Calculated properties

Task: estimate the Boltzmann equation in r²SCAN, with In's mass set to 24.3 result for In2Mg3S6 (space group C2/m) (temperature: 300, grain: 20, mass of: In, mass: 24.3).
Answer: directionally averaged κL at 300 K from the r2SCAN phonon BTE with one element's mass altered 2.78 W/m-K, phonon thermal conductivity κph in the highest-κ direction at 300 K, from the Boltzmann equation with r2SCAN and a modified mass for one element 3.38 W/m-K, smallest principal component of the lattice thermal conductivity tensor at 300 K from the Boltzmann transport equation with r²SCAN and a modified mass for one element 2.30 W/m-K, κL,max/κL,min at 300 K (r²SCAN, BTE, mass of one element modified) 1.47, isotopically pure average lattice thermal conductivity at 300 K (r2SCAN, BTE, one element's mass changed) 2.79 W/m-K and average phonon linewidth-to-frequency ratio at 300 K from the r2SCAN Boltzmann transport equation with the mass of one element modified 3.98 %

Task: estimate the Boltzmann equation in r²SCAN, with Te's mass set to 79 result for AgZnInTe3 (space group Cm) (temperature: 300, mass of: Te, mass: 79.0).
Answer: directionally averaged κL at 300 K from the r2SCAN phonon BTE with one element's mass altered 2.62 W/m-K, phonon thermal conductivity κph in the highest-κ direction at 300 K, from the Boltzmann equation with r2SCAN and a modified mass for one element 2.97 W/m-K, smallest principal component of the lattice thermal conductivity tensor at 300 K from the Boltzmann transport equation with r²SCAN and a modified mass for one element 2.33 W/m-K, κL,max/κL,min at 300 K (r²SCAN, BTE, mass of one element modified) 1.28, isotopically pure average lattice thermal conductivity at 300 K (r2SCAN, BTE, one element's mass changed) 2.63 W/m-K and average phonon linewidth-to-frequency ratio at 300 K from the r2SCAN Boltzmann transport equation with the mass of one element modified 3.45 %

Task: estimate the Boltzmann equation in r²SCAN, with H's mass set to 16 result for GaSrH5 (space group Pnma) (temperature: 300, mass of: H, mass: 16.0).
Answer: directionally averaged κL at 300 K from the r2SCAN phonon BTE with one element's mass altered 0.79 W/m-K, phonon thermal conductivity κph in the highest-κ direction at 300 K, from the Boltzmann equation with r2SCAN and a modified mass for one element 0.96 W/m-K, smallest principal component of the lattice thermal conductivity tensor at 300 K from the Boltzmann transport equation with r²SCAN and a modified mass for one element 0.70 W/m-K, κL,max/κL,min at 300 K (r²SCAN, BTE, mass of one element modified) 1.38, isotopically pure average lattice thermal conductivity at 300 K (r2SCAN, BTE, one element's mass changed) 0.79 W/m-K and average phonon linewidth-to-frequency ratio at 300 K from the r2SCAN Boltzmann transport equation with the mass of one element modified 6.60 %

Task: estimate the Boltzmann equation in r²SCAN+rVV10, with Mg's mass set to 112.4 result for chalcopyrite magnesium silicon arsenide (space group I-42d) (temperature: 300, mass of: Mg, mass: 112.4).
Answer: directionally averaged κL at 300 K from the r2SCAN phonon BTE with one element's mass altered 10.02 W/m-K, phonon thermal conductivity κph in the highest-κ direction at 300 K, from the Boltzmann equation with r2SCAN and a modified mass for one element 10.40 W/m-K, smallest principal component of the lattice thermal conductivity tensor at 300 K from the Boltzmann transport equation with r²SCAN and a modified mass for one element 9.25 W/m-K, κL,max/κL,min at 300 K (r²SCAN, BTE, mass of one element modified) 1.12, isotopically pure average lattice thermal conductivity at 300 K (r2SCAN, BTE, one element's mass changed) 10.47 W/m-K and average phonon linewidth-to-frequency ratio at 300 K from the r2SCAN Boltzmann transport equation with the mass of one element modified 0.72 %